compound  symmetry  case  method  result
Bi4CaO9  P2/c, monoclinic  -  AMSET without the carriers' screening of phonons (r2SCAN's bands fitted to HSE06's, with spin-orbit coupling)  hole mobility at 600 K (AMSET) 1 cm2/V·s; AMSET power factor S²σ at optimal hole doping at 600 K 1.9 μW/(cm K²); p-type Seebeck coefficient S (10¹⁹ cm⁻³, 600 K, AMSET) 510 uV/K; dimensionless figure of merit at 600 K, optimized over hole concentration, for an assumed phonon thermal conductivity 0.11; AMSET hole mobility along the second-best axis at 600 K 1 cm2/V·s; polar optical phonon scattering rate of holes in the pure crystal at 600 K 682.3 per ps
InMg2LiTe4  I-42m, tetragonal  -  AMSET without the carriers' screening of phonons (r2SCAN's bands fitted to HSE06's, with spin-orbit coupling)  hole mobility at 600 K (AMSET) 13 cm2/V·s; AMSET power factor S²σ at optimal hole doping at 600 K 9.6 μW/(cm K²); p-type Seebeck coefficient S (10¹⁹ cm⁻³, 600 K, AMSET) 417 uV/K; dimensionless figure of merit at 600 K, optimized over hole concentration, for an assumed phonon thermal conductivity 0.42; AMSET hole mobility along the second-best axis at 600 K 12 cm2/V·s; polar optical phonon scattering rate of holes in the pure crystal at 600 K 162.8 per ps
GeSi2S6  C2/c  -  AMSET without the carriers' screening of phonons (r2SCAN's bands fitted to HSE06's, with spin-orbit coupling)  hole mobility at 600 K (AMSET) 4 cm2/V·s; AMSET power factor S²σ at optimal hole doping at 600 K 3.1 μW/(cm K²); p-type Seebeck coefficient S (10¹⁹ cm⁻³, 600 K, AMSET) 437 uV/K; dimensionless figure of merit at 600 K, optimized over hole concentration, for an assumed phonon thermal conductivity 0.17; AMSET hole mobility along the second-best axis at 600 K 5 cm2/V·s; polar optical phonon scattering rate of holes in the pure crystal at 600 K 249.6 per ps
Th3PN3  R3m, rhombohedral  temperature: 600, bands: hse06, carriers: holes, doping: 19  AMSET without the carriers' screening of phonons (r2SCAN's bands fitted to HSE06's, with spin-orbit coupling)  hole mobility at 600 K (AMSET) 11 cm2/V·s; AMSET hole mobility along the second-best axis at 600 K 15 cm2/V·s; ratio of POP to total scattering rate for holes in the pristine crystal at T = 600 K 90 %; polar optical phonon scattering rate of holes in the pure crystal at 600 K 142.5 per ps; hole mobility at p = 10¹⁹ cm⁻³ and 600 K (AMSET) 10 cm2/V·s; hole conductivity σp from AMSET (10¹⁹ holes/cm³, 600 K) 16 S/cm